We ran HSE06 on tetragonal In4B4P2SbAs5 [#121] (remark: doubtful: it includes the strain energy of another functional's geometry) and found that its mixing energy relative to In2B2PSb3 and In2B2PAs3 in the P-4m2 structure is -6.861 meV/atom.